DFT results

InGa2Sb3 (space group I-4m2); r2SCAN; lowest optical phonon at the zone centre (negative if imaginary) 51.10 cm⁻¹; mean lattice thermal conductivity at 300 K 14.62 W/(m K); lattice thermal conductivity across the c axis at 300 K 15.99 W/(m K); mean lattice thermal conductivity at 300 K with a single isotope of each element 14.81 W/(m K)
CuBiS2 (space group I-42d); r2SCAN; lowest optical phonon at the zone centre (negative if imaginary) -40.39 cm⁻¹